DFT results

interstitial C near the interface of SiO2 on 4H-SiC(1-100) (0.9 Å into the 4H-SiC from interface 1, bonded to 3 C at charge +2, bonded to 3 C + 1 Si at charge -4) was studied in HSE06 (remark: one site in one model; a metastable level; includes a wider rearrangement of the stack; the defect moves or rebonds away from this site; not converged with the cell's size; an unsure charge correction; this method missed its lab check), where its defect level (-1/-2) above E_V of 4H-SiC equals 1.48 eV, its -1/-2 transition level below the CBM of 4H-SiC equals 1.66 eV, its -1/-2 CTL referenced to the VBM of amorphous SiO2 equals 3.63 eV and its E_c − E(-1/-2), amorphous SiO2 equals 3.84 eV.